Calculated properties

Ba1 Cd2 P2 (space group P-3m1)
functional: r²SCAN+rVV10
theoretical density: 5.56 g cm⁻³
E_hull (compound itself excluded from the hull): -85 meV/atom
cohesive energy of the solid: 3.15 eV/atom

LaAu2 (space group P6/mmm)
functional: r²SCAN
theoretical density: 12.13 g cm⁻³
E_hull (compound itself excluded from the hull): -49 meV/atom
cohesive energy of the solid: 4.48 eV/atom
DOS at the Fermi level: 0.72 per eV per atom

Sc2PtAl3 (space group R-3m)
functional: r²SCAN
theoretical density: 5.87 g cm⁻³
E_hull (compound itself excluded from the hull): 19 meV/atom
cohesive energy of the solid: 4.96 eV/atom
DOS at the Fermi level: 0.67 per eV per atom

Pa2 Sn1 U1 (space group I4/mcm)
functional: r²SCAN
theoretical density: 14.09 g cm⁻³
E_hull (compound itself excluded from the hull): 29 meV/atom
cohesive energy of the solid: 5.53 eV/atom
DOS at the Fermi level: 1.40 per eV per atom